Simulation summary

CdPt7Ge2 (No. 139) / r2SCAN / volume: 16 Å³ per atom
BiCd2O2(AsO4) (Cmc21) / r2SCAN / volume: 14 Å³ per atom